Calculated properties

Task: estimate the hybrid DFT (HSE06) result for Cr4N (space group Cmmm, no. 65) (under 2.5 GPa) (remark: without LO-TO splitting).
Answer: top optical phonon 625 cm-1